Computed values

Task: estimate the HISS result for In4SnGeS2 (I-4, No. 82).
Answer: electron effective mass 0.06 electron masses

Task: estimate the r2SCAN meta-GGA result for CsLaS2 (R3m, No. 160).
Answer: highest zone-centre vibration of the computed cell 243.3 cm⁻¹

Q: What does PET-OMat-S (machine-learned potential) give for ScAl5N6 (P-4m2, No. 115)?
A: The shear modulus (Hill average) is 95.39 GPa, the Young's modulus (Hill average) is 242.8 GPa, the elastic constant C11 is 352.4 GPa, the elastic constant C12 is 45.64 GPa, the elastic constant C13 is 134.3 GPa and the elastic constant C33 is 271.4 GPa.

Task: estimate the r2SCAN meta-GGA result for In2SnTe5 (P1).
Answer: formation energy -0.27 eV per atom

Q: What does AM05 give for Cs3AgMoWO8 (P3m1, No. 156)?
A: The formation energy is -2.05 eV per atom.

Q: What does HSE06 hybrid DFT give for Zr4AuCu (Cmmm, No. 65)?
A: The lowest optical phonon at the zone centre (negative if imaginary) is 64.19 cm⁻¹.

Q: What does HISS give for CdZnGe (Cmcm, No. 63) (remark: doubtful: the cell's symmetry or starting geometry may have kept it from a lower structure)?
A: The lowest optical phonon at the zone centre (negative if imaginary) is -60.89 cm⁻¹.

Q: What does GGA-PBEsol give for Pt6Zn2N (P4/mmm, No. 123) (remark: without LO-TO splitting)?
A: The highest zone-center phonon is 477 cm⁻¹.